DFT results

crystal, space group, functional, result
Ag4Ni3Sb2O10, No. 12, r2SCAN+U, zz component of the Sb electric-field-gradient tensor in its principal axis system 6.60 ×10²¹ V/m²; Sb quadrupolar asymmetry parameter ηQ 0.15; magnitude of CQ(Sb) 86.7 MHz; highest Sb NQR frequency 25.9 MHz
FrAuUSe3, No. 63, r2SCAN+rVV10, net magnetic moment μ 0.33 μB per atom